DFT results

orthorhombic Cs₂TlCl₃ (Immm, No. 71) by DFT (LDA) => volume per atom 35.6 Å³/atom
cubic CoFe₇ (Fm3̄m, No. 225) by DFT (r2SCAN) (remark: doubtful) => lowest optical-branch frequency at the BZ center (negative for an imaginary mode) 98.93 1/cm